Simulation summary

TaVW4(110) slab (P4/mmm), slab thickness = 6.7 Å by r2SCAN+SOC -> work function 4.88 eV
Ta3Nb4Mn(110) slab (P4/mmm), slab thickness = 4.5 Å by PBEsol -> work function 4.47 eV
Sc4Au3Ge(10-10) slab (R-3m), slab thickness = 4.1 Å by r2SCAN -> work function 3.39 eV
Pd3S(100) slab (Cmcm), slab thickness = 14.6 Å by PBEsol -> work function 4.29 eV
La5Pt2(001) slab (C2/c), slab thickness = 10.8 Å by SG4 -> work function 2.88 eV
Ta2N (P-31m), (11-20) surface, 5.3 Å film by PBEsol -> work function 3.94 eV
AlB2 (aluminium diboride) (P6/mmm), (11-20) slab, slab thickness = 7.5 Å by HSE06 -> work function 4.98 eV
WRh3Al2, (101) film, about 11 Å thick ({301} on the underlying tetragonal axes), with Ti for the outermost Al by PBEsol -> work function 3.84 eV
Y2ScZr3N6(010) slab (C2/m), slab thickness = 14.7 Å by PBEsol -> work function 2.49 eV
Ag4ZnIn2(100) slab (C2/m), slab thickness = 17.4 Å by BEEF-vdW -> work function 4.17 eV
PdZn5(10-10) slab (P-62m), slab thickness = 8.2 Å by PBEsol -> work function 3.96 eV
Ti2Rh6B(111) slab (Fm-3m), slab thickness = 4.5 Å by r2SCAN+rVV10 -> work function 5.12 eV
ordered Sn0.25Ge0.75(11-20) slab (R-3), slab thickness = 10.3 Å by PBEsol -> work function 4.52 eV
rutile MoO2 (P42/mnm), (110) surface, 6.5 Å film by PBEsol (remark: doubtful) -> work function 4.18 eV [measured: MoO2 (P21/c): work function = 5.9 eV (photoemission spectroscopy)]
Pt2Cu (Pnma), (001) surface, 8.1 Å film by HSE06 -> work function 5.25 eV
V4MnAl(110) slab (P4/mmm), slab thickness = 8.4 Å by PBEsol -> work function 4.75 eV
TiPdIn, slab model of the (10-10) surface, ≈8 Å thick, In → Ga substitution at the outermost In sites by TM -> work function 4.87 eV
V2Al3(100) slab (P4/m), slab thickness = 9.0 Å by LDA -> work function 3.79 eV
CaRuBN(100) slab (P4/nmm), slab thickness = 7.1 Å by optB86b-vdW -> work function 3.86 eV
orthorhombic platinum monosilicide(110) slab, slab thickness = 4.5 Å by r2SCAN -> work function 5.06 eV [measured: PtSi (Pnma): work function = 5.4 eV (approximate mid-value of reported values)]
Hf3Sb(100) slab (I-4), slab thickness = 11.1 Å by HSE03 -> work function 3.55 eV
MoCr8(101) slab (I4/mmm), slab thickness = 8.1 Å by r2SCAN -> work function 4.09 eV
Zr2Mo2C3 (R3m), (11-20) surface, 4.7 Å film by HSE06 -> work function 3.32 eV
Be2H3BO5 (P1), free-standing 2D crystal, 2 ML by optPBE-vdW (remark: doubtful) -> work function 2.54 eV